ScY3O6 (space group R3) (same cell size and shape as ScIn3O6) was studied in PBEsol0, where its computed band gap equals 7.1 eV.
Experimentally, TiO2 (TiO2(B)) has a band gap of 3.0 eV (n-type). TiO2 (space group P3121) was studied in revPBE, where its computed band gap equals 3.5 eV.